crystal & symmetry & system & method & direction-averaged lattice thermal conductivity at room temperature from the phonon BTE with a machine-learning interatomic potential [W m⁻¹ K⁻¹] & highest principal lattice thermal conductivity at room temperature from the Peierls–Boltzmann equation with a machine-learned force field [W m⁻¹ K⁻¹] & smallest principal value of the MLIP-based BTE lattice thermal conductivity tensor at room temperature [W m⁻¹ K⁻¹] & MLIP-based Boltzmann-transport lattice thermal conductivity anisotropy (highest/lowest direction) at room temperature & mean lattice contribution to the thermal conductivity at room temperature with all elements monoisotopic (Boltzmann equation, machine-learnt potential) [W m⁻¹ K⁻¹] & mean frequency-normalised phonon linewidth at room temperature from MLIP-based Boltzmann transport [%] \\
\hline
CuBS2 & I-42d & temperature: 300 & Boltzmann equation in PET-MAD, on a structure that the potential relaxed and DFT didn't & 10.32 & 11.47 & 9.74 & 1.18 & 10.47 & 1.61 \\